Q: What does PBEsol give for Si: silicon with 1 C and 2 In added, and 2 Si removed, structure c57043?
A: The energy relative to the initial configuration is -1.80 eV.